crystal, system, functional, remark, result
clean Si(001)-(2×1) whose top two atomic layers are Ge, "reaction SiH4(g) → SiH3* + H* (dissociative adsorption) at the two atoms of one dimer (bare Ge and bare Ge), 2.36 nm² supercell", r2SCAN+rVV10, not checked against measurements, "precursor-state adsorption energy before reaction (negative = bound) -0.35 eV; energy of reaction, from isolated reactants to product -1.53 eV"
fluorine-terminated (0001) surface of α-quartz SiO2 (9.7 F atoms per nm²), "etch step (*O)SiF3 + COF2(g) → *OCOF + SiF4(g) (COF2 breaking the last Si-O back bond; once the site has reacted with 1 HF), cell area 1.44 nm²", rev-vdW-DF2//r2SCAN+rVV10, not checked against measurements, adsorption energy of the pre-reaction complex (negative if exothermic) -0.22 eV; E_rxn (non-interacting products minus non-interacting reactants) -0.28 eV; reaction energy from separated reactants to adsorbed products -0.48 eV; desorption energy of the gas-phase product 0.20 eV
W(110) clean surface, "reaction SiH2Cl2 → SiH2Cl* + Cl* (dissociative adsorption), 1.13 nm² supercell", rev-vdW-DF2//r2SCAN+rVV10, not checked against measurements, "precursor-state adsorption energy before reaction (negative = bound) -2.71 eV; energy of reaction, from isolated reactants to product -3.44 eV"
"H-saturated Si(100)-(2×1) dimer surface, one H per dimer atom", "reaction Si-H* + Zr(NMe2)4 → Si-Zr(NMe2)3* + HNMe2 (ligand exchange on a hydrogen-ended surface), 1.18 nm² supercell", rev-vdW-DF2//r2SCAN+rVV10, not checked against measurements, "precursor-state adsorption energy before reaction (negative = bound) -0.63 eV; reaction energy with both reactants and products at infinite separation -0.21 eV; reaction energy from separated reactants to adsorbed products, before desorption -0.66 eV; desorption energy of the gaseous product 0.44 eV"
β-Si3N4(0001) bearing 6.0 NH2 groups and 6.0 NH groups per nm², "reaction N-BCl2* + N2H4 → N-BCl(NHNH2)* + HCl (co-reactant's ligand exchange; following N-H* + BCl3 → N-BCl2* + HCl; the grafted B is bonded to one NH of the surface), 1.50 nm² supercell", HSE06-D3(BJ)//r2SCAN+rVV10, not checked against measurements, "precursor-state adsorption energy before reaction (negative = bound) -1.11 eV; reaction energy with both reactants and products at infinite separation -0.27 eV; reaction energy from separated reactants to adsorbed products, before desorption -0.64 eV; desorption energy of the gaseous product 0.37 eV"
bare monoclinic HfO2(-111), "reaction HfCl4 → HfCl3* + Cl* (dissociative adsorption), 1.31 nm² cell", RPBE//r2SCAN+rVV10, not checked against measurements, "precursor-state adsorption energy before reaction (negative = bound) -1.02 eV; energy of reaction, from isolated reactants to product -0.88 eV"
H-terminated Ge(001)-(2×1), "reaction SiH2Cl2(g) + H* → SiHCl2* + H2(g) (exchange with a surface group; the two bonds swap partners) at a surface Ge atom, 2.56 nm² supercell", r2SCAN+rVV10, not checked against measurements, "precursor-state adsorption energy before reaction (negative = bound) -0.27 eV; reaction energy with both reactants and products at infinite separation -0.43 eV; reaction energy from separated reactants to adsorbed products, before desorption -0.50 eV; desorption energy of the gaseous product 0.07 eV"
otherwise H-terminated 4H-SiC(0001) with bilayer steps, "reaction C3H8(g) → CH(CH3)2* + H* (dissociative adsorption; CH(CH3)2 goes to the Si atom and H to the C atom) at an atom of a step's edge and the lower terrace's nearest (bare C and bare Si), 2.62 nm² supercell", rev-vdW-DF2//r2SCAN+rVV10, not checked against measurements, "precursor-state adsorption energy before reaction (negative = bound) -0.34 eV; energy of reaction, from isolated reactants to product -2.28 eV"